First-principles data

Compound & Space group & Method & Long-wavelength refractive index & ε_inf & Refractive index n (λ = 589 nm) & Double refraction at long wavelengths & Birefringence (λ = 589 nm) & Vd \\
\hline
Cs3LiF4 & C2/m & r2SCAN shifted to the HSE06 gap & 1.51 & 2.29 & 1.52 & 0.005 & 0.005 & 78 \\